Computed values

r2SCAN+U predicts that monoclinic KV3O5 (potassium vanadium oxide) in #4 has a mean atomic volume of 11.8 Å3/atom.